Calculated properties

1. YScSe3 (Fddd): r2SCAN+rVV10 shallow-donor binding energy in the hydrogenic effective-mass approximation 20.8 meV, donor Bohr radius 16.9 angstrom, effective static dielectric constant seen by a point charge 20.0